Calculations on Cd6ZnTe7 (R3m) with r2SCAN yield a lattice constant a of 4.593 Å, a lattice constant c of 78.99 Å, a density of 5.636 g/cm³ and a mean distance to the nearest neighbour of 2.799 Å.

With r2SCAN, we obtain for CsCdAs3O6 (R3) a lattice constant a of 9.794 Å, a lattice constant c of 7.988 Å, a density of 4.249 g/cm³ and a mean distance to the nearest neighbour of 1.899 Å.

Calculations on ordered HfZr0.25Ti0.75O (Cm) (biaxial ε_∥ = -1.6%, (010) plane) with r2SCAN yield a lattice constant a of 9.936 Å, a lattice constant b of 6.323 Å, a lattice constant c of 7.257 Å, a density of 10.08 g/cm³, a mean distance to the nearest neighbour of 2.185 Å and a shortest distance from O to its first shell of neighbours of 2.121 Å.

Calculations on Ba4NiBiO8 (Cmmm) (+3% uniaxial deformation along [001]) with r2SCAN yield a lattice constant a of 5.779 Å, a lattice constant b of 13.20 Å, a lattice constant c of 5.975 Å, a density of 6.889 g/cm³, a mean distance to the nearest neighbour of 2.205 Å and a shortest distance from O to its first shell of neighbours of 1.952 Å.

With HSE06+D3, we obtain for Ga4Al4Se7S (P3m1) a lattice constant a of 3.725 Å, a lattice constant c of 32.97 Å, a density of 4.073 g/cm³, a mean distance to the nearest neighbour of 2.433 Å, a shortest distance from Ga to its first shell of neighbours of 2.369 Å and a longest distance from Ga to its first shell of neighbours of 2.495 Å.

Calculations on Na2CuSbS4 (Amm2) (biaxial ε_∥ = -3%, (001) plane) with r2SCAN yield a lattice constant a of 4.126 Å, a lattice constant b of 7.544 Å, a lattice constant c of 12.64 Å, a density of 3.034 g/cm³, a mean distance to the nearest neighbour of 2.417 Å and a shortest distance from Cu to its first shell of neighbours of 2.250 Å.

With HSE06, we obtain for IrSbP (P21/c) a lattice constant a of 6.201 Å, a lattice constant b of 6.162 Å, a lattice constant c of 6.230 Å, a density of 10.42 g/cm³, a mean distance to the nearest neighbour of 2.410 Å and a β of the conventional cell of 112.6 °.

With HSE06+D3, we obtain for Sb2AsS2 (C2/m) (biaxial ε_∥ = +2.25%, (001) plane) a lattice constant a of 11.04 Å, a lattice constant b of 4.021 Å, a lattice constant c of 12.38 Å, a density of 5.125 g/cm³, a mean distance to the nearest neighbour of 2.449 Å and a shortest distance from S to its first shell of neighbours of 2.423 Å. Measurements on unstrained Sb2AsS2 (paakkonenite, C2/m) find a density of 5.21 g/cm³.

With r2SCAN, we obtain for IrNiSi4 (R-3m) (-0.8% uniaxial strain along [0001]) a lattice constant a of 3.927 Å, a lattice constant c of 19.07 Å, a density of 7.105 g/cm³, a mean distance to the nearest neighbour of 2.359 Å, a shortest distance from Si to its first shell of neighbours of 2.322 Å and a longest distance from Si to its first shell of neighbours of 2.768 Å.

With HSE06, we obtain for Ba3GeO5 (P-43m) a lattice constant a of 5.560 Å, a density of 5.456 g/cm³ and a mean distance to the nearest neighbour of 2.184 Å. Measurements on Ba3GeO5 (tetragonal) find a density of 5.79 g/cm³.

With r2SCAN, we obtain for Co3NiGe4 (C2/m) a lattice constant a of 11.65 Å, a lattice constant b of 3.766 Å, a lattice constant c of 4.838 Å, a density of 8.383 g/cm³, a mean distance to the nearest neighbour of 2.376 Å and a β of the conventional cell of 101.0 °.

Calculations on MgGeP2 (I-42d) (+2% biaxial strain in the (001) plane) with HSE06 yield a lattice constant a of 5.869 Å, a lattice constant c of 10.32 Å, a density of 2.970 g/cm³, a mean distance to the nearest neighbour of 2.390 Å, a shortest distance from Ge to its first shell of neighbours of 2.333 Å and a longest distance from Ge to its first shell of neighbours of 2.333 Å. Experimentally, unstrained MgGeP2 (sphalerite, F-43m) has a density of 2.92 g/cm³ (298 K, X-ray).